First-principles data

We ran r2SCAN on r2SCAN+rVV10 geometries on a surface Ru atom (bonded to 9 Ru, and to 2 C of the adsorbate; 0.1 Å above the adsorbate-free surface's top heavy atom; one of 2 alike) beside intact adsorbed CpH on bare Ru(0001) (coverage 0.99 per nm²) and found that its Bader charge of Ru (ground state) is 0.08 e and its Bader charge of Ru (with the core hole, counting its charge) is -0.22 e.